Simulation summary

Formula, Space group, Theory, Lattice thermal conductivity in its best direction at 300 K by the Boltzmann equation in r2SCAN [W/(m K)]
orthorhombic ordered Cd0.75Zn0.25O, Pmn2_1, DFT-r2SCAN, 8.24